Calculated properties

crystal	case	method	remark	result
clean monoclinic HfO₂(1̄11) surface	C atom (in C2H6N; bonded to 3 H and N; one of 2 alike) of the adsorbed product of the step Hf(NMe2)4 → Hf(NMe2)3* + NMe2*, coverage = 0.76/nm2	r²SCAN ΔSCF on r²SCAN+rVV10 geometries	not checked against measurements; the product may have lower forms	C 1s core-electron binding energy shift (ΔCEBE) relative to C coordinated by 3 H and one N in the free TDMAH molecule -1.10 eV; initial-state component of the C 1s XPS chemical shift with respect to C bonded to 3 H and N in gaseous tetrakis(dimethylamido)hafnium -0.02 eV; electronic relaxation contribution to the carbon 1s core-electron binding energy shift relative to C bound to 3 H and N in gas-phase Hf[N(CH3)2]4 -1.08 eV
the gas-phase reaction YCp3(OMe2) → YCp3 + Me2O	-	ωB97M-V//PBE0-D3(BJ)	not checked against measurements	bond dissociation enthalpy at 298 K 54.3 kJ mol⁻¹; reaction Gibbs energy, ΔrG, at T = 298 K and p = 1 bar 9 kJ mol⁻¹; reaction Gibbs energy, ΔrG, at T = 500 K and p = 1 bar -22 kJ mol⁻¹; reaction Gibbs energy, ΔrG, at T = 700 K and p = 1 bar -53 kJ mol⁻¹
marcasite-type NiSb₂	relaxed using the r2SCAN functional, c the shortest axis and b the longest	HSE06	-	ballistic-limit conductance per cross-sectional area, current crossing the (111) plane 0.529 ×10¹⁵ S/m²
reaction 1/2 [ScCl3]2(g) + 3 [AlI3]2(g) + 6 H2(g) → Al3Sc(s) + 3 AlClI2(g) + 12 HI(g)	-	r²SCAN+rVV10//rev-vdW-DF2	this method missed its lab check, putting depositions too far uphill	electronic energy change of the reaction, ΔE 15.29 eV; free energy change of the reaction at 200 °C, 1 bar of each gas 10.75 eV; free energy change of the reaction at 300 °C, 1 bar of each gas 9.92 eV; free energy change of the reaction at 400 °C, 1 bar of each gas 9.10 eV